rev-vdW-DF2 gives NH2 on Ir(111) in the presence of preadsorbed acac (1.9 ligands/nm²) (1.61 nm² cell, acac: acetylacetonate) (remark: this method missed its lab check on clean surfaces) an energy of formation from NH3(g) and H2(g) of -0.35 eV.